First-principles data

Compound	System	Functional	Hf-O Wiberg bond order (bond to the leaving group)
first intermediate in the aqueous cleavage of the Hf-O bond of Hf(OH)3-OTi(OH)3 (a cluster model of doped or mixed HfO2) by HCl	3 further explicit waters, etchant at 1 mol/L, its parts already together, a path on which the metal first binds the new group; at this point: with the bond whole and a new group other than water on the metal	ωB97M-V/SMD//B3LYP-D4	0.45